Simulation summary

clean tungsten (110) surface, reaction MoO2(acac)2 → C10H13MoO6* + H* (by C-H scission; MoO2(acac)2 = bis(acetylacetonato)dioxomolybdenum) at a full inhibitor layer of (dimethylamino)trimethylsilane (bound by SiMe3(NMe2) → SiC5H14N* + ½ H2; 2.0 per nm²), 1.48 nm² cell, gas at 10 Pa by transition-state theory on rev-vdW-DF2//r2SCAN+rVV10 (remark: not checked against measurements; assumes that the H is carried off; with estimated vibrations) -> log10(net TOF / s⁻¹) at 150 °C, without competing reactions -16.1, log10(net TOF / s⁻¹) at 250 °C, without competing reactions -10.5, log10(net TOF / s⁻¹) at 350 °C, without competing reactions -7.6